formula; case; method; remark; Bader charge of O (ground state) [e]; Bader charge of O (with the core hole, counting its charge) [e]
amorphous SiO2 with 4.1 OH per nm²; "surface O atom (bonded to Si; accepting 2 H bonds from O; 0.6 Å below the adsorbate-free surface's top heavy atom) beside reacted 1,3-dimethylimidazol-2-ylidene (turned into C5H9N2 (with H from the slab, with no bond to the surface)), coverage 0.69 per nm²"; r²SCAN on r²SCAN+rVV10 geometries; "one small patch, and a learned potential made the glass; the surface is metastable, as it has a lower form; other products may be lower"; -1.53; -0.84